{"compound": "Cs2PtSb2", "space_group": "Cmcm, orthorhombic", "method": "HSEsol", "D_calc [g/cm^3]": 5.84}
{"compound": "PbMnCl6", "space_group": "R-3, rhombohedral", "method": "r²SCAN+U", "D_calc [g/cm^3]": 3.90}
{"compound": "rubidium auride", "space_group": "P63/mmc, hexagonal", "method": "GGA-PBE", "D_calc [g/cm^3]": 4.19, "ΔE vs. competing phases [meV atom⁻¹]": 60, "cohesive energy of the solid [eV/atom]": 2.12, "measured": "RbAu (CsCl type, Pm-3m): density 6.78 g/cm³"}
{"compound": "Be11C4N2", "space_group": "P3m1, trigonal", "method": "r²SCAN+rVV10", "D_calc [g/cm^3]": 2.52, "ΔE vs. competing phases [meV atom⁻¹]": 61, "cohesive energy of the solid [eV/atom]": 5.41}
{"compound": "Ba2CdSb2", "space_group": "Ibam, orthorhombic", "method": "r²SCAN+rVV10", "D_calc [g/cm^3]": 5.57, "ΔE vs. competing phases [meV atom⁻¹]": 6, "cohesive energy of the solid [eV/atom]": 3.34}
{"compound": "SrLuNi8B2", "space_group": "P6/mmm, hexagonal", "method": "r²SCAN", "D_calc [g/cm^3]": 8.44, "ΔE vs. competing phases [meV atom⁻¹]": 10, "cohesive energy of the solid [eV/atom]": 4.97, "Fermi-level density of states [per eV per atom]": 0.38}
{"compound": "CdPbPo2", "space_group": "P3m1, trigonal", "method": "r²SCAN+rVV10", "D_calc [g/cm^3]": 8.11, "ΔE vs. competing phases [meV atom⁻¹]": 43, "cohesive energy of the solid [eV/atom]": 2.61}
{"compound": "CeMgRe2B8", "space_group": "Amm2, orthorhombic", "method": "r²SCAN", "D_calc [g/cm^3]": 8.44, "ΔE vs. competing phases [meV atom⁻¹]": 117, "cohesive energy of the solid [eV/atom]": 6.25, "Fermi-level density of states [per eV per atom]": 0.15}
{"compound": "HfMn3Rh4", "space_group": "R-3m", "method": "r²SCAN", "D_calc [g/cm^3]": 10.59, "cohesive energy of the solid [eV/atom]": 5.39, "Fermi-level density of states [per eV per atom]": 0.295}
{"compound": "Fr3Ni2Cl7", "space_group": "Cmmm, orthorhombic", "method": "r²SCAN+U", "D_calc [g/cm^3]": 4.59, "ΔE vs. competing phases [meV atom⁻¹]": 21}
{"compound": "Li2AgNbO4", "space_group": "I-42m, tetragonal", "method": "r²SCAN", "D_calc [g/cm^3]": 4.55, "ΔE vs. competing phases [meV atom⁻¹]": 77, "cohesive energy of the solid [eV/atom]": 5.12}
{"compound": "Be4Al4C5", "space_group": "R3m, rhombohedral", "method": "GGA-PBE", "D_calc [g/cm^3]": 2.76, "ΔE vs. competing phases [meV atom⁻¹]": 48, "cohesive energy of the solid [eV/atom]": 5.34}
{"compound": "Ba2AgNbO6", "space_group": "Fm-3m, cubic", "method": "r²SCAN", "D_calc [g/cm^3]": 6.68, "ΔE vs. competing phases [meV atom⁻¹]": 62, "cohesive energy of the solid [eV/atom]": 5.43}
{"compound": "lithium osmate", "space_group": "Pnma, orthorhombic", "method": "r²SCAN", "D_calc [g/cm^3]": 8.36, "ΔE vs. competing phases [meV atom⁻¹]": 15, "cohesive energy of the solid [eV/atom]": 5.15}
{"compound": "AcBiFe2O6", "space_group": "Pmc21, orthorhombic", "method": "r²SCAN+rVV10", "D_calc [g/cm^3]": 8.53}
{"compound": "Li2CoCrS4", "space_group": "C2/m, monoclinic", "method": "r²SCAN", "D_calc [g/cm^3]": 3.50, "ΔE vs. competing phases [meV atom⁻¹]": 22, "cohesive energy of the solid [eV/atom]": 3.97}
{"compound": "PSI2Br", "space_group": "Pnma, orthorhombic", "method": "r²SCAN+D4", "D_calc [g/cm^3]": 3.48, "ΔE vs. competing phases [meV atom⁻¹]": 11}
{"compound": "Pd2MnGe", "space_group": "P63/mmc, hexagonal", "method": "r²SCAN", "D_calc [g/cm^3]": 8.81, "ΔE vs. competing phases [meV atom⁻¹]": 94, "cohesive energy of the solid [eV/atom]": 4.22, "Fermi-level density of states [per eV per atom]": 0.42}
{"compound": "KAg(CN)2", "space_group": "R-3, rhombohedral", "method": "r²SCAN", "D_calc [g/cm^3]": 2.44, "ΔE vs. competing phases [meV atom⁻¹]": 203, "cohesive energy of the solid [eV/atom]": 4.80, "measured": "KAg(CN)2 (trigonal (F5_10), P-31c): density 2.364 g/cm³"}
{"compound": "MgSnN2", "space_group": "Pna21", "method": "r²SCAN", "D_calc [g/cm^3]": 5.10, "ΔE vs. competing phases [meV atom⁻¹]": -111, "cohesive energy of the solid [eV/atom]": 4.14}
{"compound": "MoSeCl3", "space_group": "C2/c, monoclinic", "method": "GGA-PBE", "D_calc [g/cm^3]": 3.24, "ΔE vs. competing phases [meV atom⁻¹]": -11, "cohesive energy of the solid [eV/atom]": 3.45}
{"compound": "caesium tetrachloroferrate(III)", "space_group": "I41/a, tetragonal", "method": "r²SCAN+rVV10", "D_calc [g/cm^3]": 2.78, "ΔE vs. competing phases [meV atom⁻¹]": 26, "cohesive energy of the solid [eV/atom]": 3.45, "measured": "CsFeCl4 (BaSO4 type, Pnma): density 2.74 g/cm³ (single crystal)"}
{"compound": "tetragonal lithium ytterbium tetrafluoride", "method": "r²SCAN", "D_calc [g/cm^3]": 6.12, "ΔE vs. competing phases [meV atom⁻¹]": -34, "cohesive energy of the solid [eV/atom]": 5.02, "measured": "density 6.08 g/cm³ (scheelite, single crystal, X-ray diffraction)"}
{"compound": "Cu6ZrWS8", "space_group": "F-43m", "method": "r²SCAN", "D_calc [g/cm^3]": 4.56, "ΔE vs. competing phases [meV atom⁻¹]": 32, "cohesive energy of the solid [eV/atom]": 4.44}